First-principles data

crystal  symmetry  case  theory  computed band gap Eg [eV]
Ni3PdGeSi3  R3, No. 146  -1% axial strain in the [11-20] direction  GGA-PBEsol  0.00